Computed values

r²SCAN run on Zr₃NbC₄ (R-3m), single lead impurity atom finished: enthalpy of dissolution per Pb atom = 5.77 eV, Pb dissolution enthalpy under solute-saturated conditions = 5.77 eV, lattice volume change per dissolved lead atom = 4.4 Å3